Calculated properties

r2SCAN predicts that ZrHf$_{4}$Co (space group P4/mmm) (same cell size and shape as ZrTi$_{4}$Co) has a DOS within ~0.2 eV of E$_{F}$ of 0.818 states/eV per atom.

LDA gives Er$_{3}$GaO (space group Pm-3m) a DOS within ~0.2 eV of E$_{F}$ of 7.575 states/eV per atom, a spin polarization around the Fermi energy of -97.52 % and a maximum local spin moment of 2.382 μB.

PBEsol gives Y$_{2}$CuZn$_{4}$Ga$_{3}$ (space group P-4m2) (+1% biaxial strain parallel to (100)) a DOS within ~0.2 eV of E$_{F}$ of 0.357 states/eV per atom, a strain-induced change in total energy of 1.898 meV/atom and an average in-plane stress (tensile positive) of 1.630 GPa.

r2SCAN gives TiW5Ge2 (space group P-4m2) (at 12 GPa) a DOS within ~0.2 eV of E$_{F}$ of 0.387 states/eV per atom.

mBEEF gives 1T-NbS2 (space group P-3m1) (-0.5% uniaxial strain along [0001]) a DOS within ~0.2 eV of E$_{F}$ of 0.603 states/eV per atom and an avg. Fermi velocity v$_{F}$ of 4.490 10⁵ m/s.

r2SCAN gives PuS (space group Pm-3m) a DOS within ~0.2 eV of E$_{F}$ of 0.719 states/eV per atom, an avg. Fermi velocity v$_{F}$ of 2.335 10⁵ m/s, a spin polarization around the Fermi energy of 93.14 %, a G$_{VRH}$ of 45.60 GPa, a Young's modulus (Voigt–Reuss–Hill average) of 117.1 GPa and an elastic stiffness coefficient c$_{11}$ of 151.2 GPa.

HSE06 gives MnPt4Cd3 (space group Pmmm) a DOS within ~0.2 eV of E$_{F}$ of 0.201 states/eV per atom, a spin polarization around the Fermi energy of -4.87 % and a maximum local spin moment of 4.491 μB.

LDA gives PtPd3Ge4 (space group Pm) a DOS within ~0.2 eV of E$_{F}$ of 0.283 states/eV per atom.